- RbSc2Cl7 (#65), +1.5% equibiaxial strain in (001): GW (G₀W₀@HSE06) computed Eg 5.50 eV
- B2Al2NAsP2 (#5): hybrid DFT (HSE06) ρ_calc 3.448 g/cm3, mean distance to the closest neighbouring atom 1.851 Å, lattice constant a 10.15 Å, lattice constant b 4.890 Å, c-axis lattice parameter 4.921 Å, interaxial angle β in the conventional cell 116.7 °